PBEsol ΔSCF on r²SCAN+rVV10 geometries predicts that a surface Zr atom (bonded to 6 O; 1.4 Å below the surface's top heavy atom; one of 9 alike) of pristine (-111) facet of m-ZrO2 (remark: its lab check passed, but had no case like this; less sure for a transition metal in a compound) has a core-level Zr 3d5/2 binding-energy shift (relative to the substrate's own line) of 0.03 eV.